DFT results

Calculations on a Ga atom (neighbours O at 1.83, 1.93 and 2.05 Å; nearest metal Ga at 3.18 Å; 1.82 Å from the defect) with the most spin in its sphere at an O vacancy (charge +1; the missing O was bonded to 3 Ga; nearest metals Ga at 1.8 Å, Ga at 2.1 Å, Ga at 2.6 Å, Ga at 3.1 Å and Ga at 3.1 Å) in amorphous Ga-Zn-O with Ga:Zn = 5:1 with HSE06 on r²SCAN geometries (remark: not checked against measurements; a learned potential made the glass; this method's Ga and In couplings were 30 to 70% too small in two measured radicals; the isotropic part lacks core polarization; this form is never the stable one in HSE06) yield an isotropic ⁶⁹Ga hyperfine coupling of 4409 MHz, a principal ⁶⁹Ga hyperfine value (smallest in size) of 4335 MHz, a principal ⁶⁹Ga hyperfine value (middle in size) of 4336 MHz and a principal ⁶⁹Ga hyperfine value (largest in size) of 4557 MHz.

Calculations on a Ga atom (neighbours O at 1.80, 1.82, 1.85 and 1.92 Å; nearest metal Ga at 2.93 Å; 2.25 Å from the defect) at an O vacancy holding one H (charge 0; as H on metal; the missing O was bonded to 3 Ga; nearest metals Ga at 1.1 Å, Ga at 1.8 Å, Ga at 3.0 Å, Ga at 3.5 Å and Ga at 3.7 Å) in amorphous Ga$_{2}$O$_{3}$ with LAK on r²SCAN geometries (remark: not checked against measurements; a learned potential made the glass; the isotropic part lacks core polarization; this form is never the stable one in HSE06) yield an isotropic ⁶⁹Ga hyperfine coupling of -26.2 MHz, a principal ⁶⁹Ga hyperfine value (smallest in size) of -23.1 MHz, a principal ⁶⁹Ga hyperfine value (middle in size) of -27.5 MHz and a principal ⁶⁹Ga hyperfine value (largest in size) of -27.9 MHz.

Calculations on a Ga atom (neighbours O at 1.84, 1.88, 1.89, 2.00 and 2.24 Å; nearest metal Ga at 2.92 Å; 2.05 Å from the defect) at an O vacancy (charge +1; the missing O was bonded to 2 In and 2 Ga; nearest metals Ga at 2.1 Å, In at 2.2 Å, In at 2.2 Å, Ga at 2.6 Å and Ga at 3.1 Å) in amorphous In-Ga-O with In:Ga = 1:5 with LAK on r²SCAN geometries (remark: not checked against measurements; a learned potential made the glass; the isotropic part lacks core polarization; this form is never the stable one in HSE06) yield an isotropic ⁶⁹Ga hyperfine coupling of 79.0 MHz, a principal ⁶⁹Ga hyperfine value (smallest in size) of 70.0 MHz, a principal ⁶⁹Ga hyperfine value (middle in size) of 72.0 MHz and a principal ⁶⁹Ga hyperfine value (largest in size) of 95.0 MHz.

With LAK on r²SCAN geometries, we obtain for a Ga atom (neighbours O at 1.85, 1.85 and 1.85 Å; nearest metal Zn at 3.01 Å; 2.0 Å from the defect) with the most spin in its sphere at an O vacancy (charge +1; the missing O was bonded to 3 Ga; nearest metals Ga at 1.8 Å, Ga at 2.0 Å, Ga at 2.1 Å, Zn at 3.3 Å and Zn at 3.6 Å) in amorphous Ga-Zn-O with Ga:Zn = 1:1 (remark: not checked against measurements; a learned potential made the glass; the isotropic part lacks core polarization; this form is never the stable one in HSE06) an isotropic ⁶⁹Ga hyperfine coupling of 2143 MHz, a principal ⁶⁹Ga hyperfine value (smallest in size) of 2066 MHz, a principal ⁶⁹Ga hyperfine value (middle in size) of 2068 MHz and a principal ⁶⁹Ga hyperfine value (largest in size) of 2294 MHz.

With LAK on r²SCAN geometries, we obtain for a Ga atom (neighbours O at 1.84, 1.84 and 1.89 Å; H at 1.97 Å; nearest metal Ga at 2.85 Å; 1.79 Å from the defect) at an O vacancy holding one H (charge 0; as H on metal; the missing O was bonded to 3 Ga; nearest metals Ga at 1.8 Å, Ga at 1.8 Å, Ga at 2.0 Å, Ga at 3.5 Å and Zn at 3.5 Å) in amorphous mixed oxide of indium, gallium and zinc in the atomic proportions 1:3:2 (remark: not checked against measurements; a learned potential made the glass; it may ionize in a larger cell; the isotropic part lacks core polarization; this form is never the stable one in HSE06) an isotropic ⁶⁹Ga hyperfine coupling of 604 MHz, a principal ⁶⁹Ga hyperfine value (smallest in size) of 569 MHz, a principal ⁶⁹Ga hyperfine value (middle in size) of 575 MHz and a principal ⁶⁹Ga hyperfine value (largest in size) of 667 MHz.

With r2SCAN, we obtain for a Ga atom (neighbours O at 1.85, 1.87 and 1.90 Å; nearest metal Ga at 2.90 Å; 1.52 Å from the defect) with the most spin in its sphere at an O vacancy (charge +1; the missing O was bonded to 1 In and 2 Ga; nearest metals Ga at 1.5 Å, Ga at 1.9 Å, In at 2.4 Å, Ga at 3.5 Å and Ga at 3.5 Å) in amorphous In-Ga oxide (In:Ga = 1:2) (remark: not checked against measurements; a learned potential made the glass; this method's Ga and In couplings were 30 to 70% too small in two measured radicals; the isotropic part lacks core polarization; this form is never the stable one in HSE06) an isotropic ⁶⁹Ga hyperfine coupling of 1366 MHz, a principal ⁶⁹Ga hyperfine value (smallest in size) of 1310 MHz, a principal ⁶⁹Ga hyperfine value (middle in size) of 1311 MHz and a principal ⁶⁹Ga hyperfine value (largest in size) of 1479 MHz.

With LAK on r²SCAN geometries, we obtain for a Ga atom (neighbours O at 1.84, 1.85, 1.85 and 1.88 Å; nearest metal Zn at 2.92 Å; 2.62 Å from the defect) at interstitial H (charge 0; as H on metal; nearest metals Zn at 1.7 Å, Ga at 2.1 Å, Ga at 2.6 Å, In at 2.9 Å and In at 3.3 Å) in amorphous phase of InGaZnO$_{4}$ (3 K/ps quench) (remark: a learned potential made the glass; the structure isn't a minimum in HSE06; the isotropic part lacks core polarization; this form is never the stable one in HSE06) an isotropic ⁶⁹Ga hyperfine coupling of -36.8 MHz, a principal ⁶⁹Ga hyperfine value (smallest in size) of -35.8 MHz, a principal ⁶⁹Ga hyperfine value (middle in size) of -37.1 MHz and a principal ⁶⁹Ga hyperfine value (largest in size) of -37.5 MHz.

Calculations on a Ga atom (neighbours O at 1.83, 1.84 and 1.88 Å; H at 1.58 Å; nearest metal Ga at 2.97 Å; 1.58 Å from the defect) at an O vacancy holding one H (charge 0; as H on metal; the missing O was bonded to 2 In and 1 Ga; nearest metals Ga at 1.8 Å, In at 2.3 Å, In at 2.6 Å, In at 3.7 Å and In at 3.7 Å) in amorphous In-Ga oxide (In:Ga = 1:1) with LAK on r²SCAN geometries (remark: not checked against measurements; a learned potential made the glass; it may ionize in a larger cell; the isotropic part lacks core polarization; this form is never the stable one in HSE06) yield an isotropic ⁶⁹Ga hyperfine coupling of 198 MHz, a principal ⁶⁹Ga hyperfine value (smallest in size) of 190 MHz, a principal ⁶⁹Ga hyperfine value (middle in size) of 190 MHz and a principal ⁶⁹Ga hyperfine value (largest in size) of 215 MHz.